Calculated properties

formula; case; theory; remark; outward kinetic energy left to the F once it has escaped (estimated after a recoil of 6.21 eV) [eV]
initially bare cubic TaN(100), then modified (added F: 5.2 per nm²); recoil ejection of F from the surface, outermost F atom with 1 F-Ta bond to the surface, recoil along the outward surface normal, 0.77 nm² cell, 0 K; r2SCAN molecular dynamics; "not checked against measurements; the fragment may still share charge with the slab where its flight was stopped; r2SCAN probably overstates the slab's magnetism"; 0.22